revPBE run on NaCl-type AgF (remark: doubtful) finished: density of electronic states g(E) within roughly 0.2 eV on either side of the Fermi level = 0.164 states/eV per atom